Compound  Symmetry  Case  Functional  Ru–Te nearest-neighbour bond length for charge +2 [angstrom]  Ru–Sb nearest-neighbour bond length for charge 0 [angstrom]
Bi3SbTe6  R-3m  interstitial Ru, an ordered alloy  DD-RSH-CAM  2.74  2.68